Simulation summary

## LaNi2P2 [I4/mmm], +1% biaxial strain in the (001) plane
r²SCAN results
mean density of states in a window of roughly ±0.2 eV centred on E<sub>F</sub>: 0.377 states/eV per atom
orientationally averaged unscreened plasma frequency: 4.109 eV
Drude ħω_p (ab-plane component): 3.931 eV
Drude ħω_p (c-axis component): 4.442 eV
(ρλ)_avg over directions: 15.28 10⁻¹⁶ Ω m²
ρ<sub>0λ</sub> within the basal plane: 16.90 10⁻¹⁶ Ω m²

## CdNbI<sub>4</sub> [C2/m], on the lattice of VCdI4
vdW-DF2 results
mean density of states in a window of roughly ±0.2 eV centred on E<sub>F</sub>: 1.285 states/eV per atom

## trigonal NaLiZnSe₂ [P3m1]
MACE-MPA-0 (machine-learned potential) results
formation energy from the elements: -1.01 eV/atom

## CaGeF<sub>6</sub> [Fm-3m]
GGA-PBEsol results
ε(0): 4.9